Cu3AsO4 (I-42m)
functional: r²SCAN
product of resistivity and electron mean free path along the least favourable axis: 125 ×10⁻¹⁶ Ω m²

Ta5NbMo4 (P4/mmm)
functional: r²SCAN
stiffness matrix element C11: 353 GPa
stiffness matrix element C12: 166 GPa
stiffness matrix element C13: 164 GPa
stiffness matrix element C33: 336 GPa
stiffness matrix element C44: 49.7 GPa
stiffness matrix element C66: 47.9 GPa

Mg-Pd compound MgPd3 (P63/mmc)
functional: r²SCAN
real part of the relative permittivity at 633 nm: -5.0
imaginary dielectric function ε_2(633 nm): 19

plutonium molybdenum fluoride PuMoF6 (C2/m)
functional: HSE06
calculated band-gap energy: 3.26 eV

Sc2PtAlS (P4/nmm)
functional: r²SCAN
absorption cross section per unit volume of a small sphere in water from 400 to 700 nm: 23 μm²/μm³
absorption cross section per unit volume of a small sphere in water from 700 to 1350 nm: 7.0 μm²/μm³

Ti3AsSe3 (P63/m)
functional: HSE06
maximum absolute site-projected moment within Ti spheres: 0.67 Bohr magnetons

HgKSbBr6 (P312)
functional: r2SCAN+rVV10 shifted to the HSE06 gap
refractive index for 589 nm light polarised normal to the c axis: 2.21
refractive index along the c axis at 589 nm: 2.18

sodium lithium titanium oxide NaLiTi2O4 (P1)
functional: r2SCAN+U
E_above_hull: 29 meV per atom
crystal density: 3.81 g cm⁻³